crystal; system; method; remark; result
silicon (100)-(2×1) surface passivated with one OH and one H per dimer, OH groups in a line on one side of the dimer row; reaction O-H* + HfCl4 → O-HfCl3* + HCl (first ligand exchange), 1.18 nm² supercell; RPBE//r2SCAN+rVV10; not checked against measurements; "adsorption energy before reaction (negative if bound) 0.28 eV; energy of reaction between isolated reactants and isolated products 0.18 eV; reaction energy from separated reactants to adsorbed products, before desorption 0.50 eV; energy required to desorb the gaseous product -0.31 eV"
α-cristobalite SiO2(101) with surface densities of 2.4 × 10^14 cm⁻² OSiMe3 and 2.4 × 10^14 cm⁻² OH; etch step (*O)Si(CH3)3 + HCl(g) → *OH + SiCl(CH3)3(g) (HCl breaking the last Si-O back bond), 1.63 nm² supercell; HSE06-D3(BJ)//r2SCAN+rVV10; not checked against measurements; "adsorption energy before reaction (negative if bound) -0.49 eV; E_rxn, isolated reactants to isolated products 0.02 eV; reaction energy from the separated reactants to the adsorbed products, before desorption -0.50 eV; E_des(product) 0.53 eV"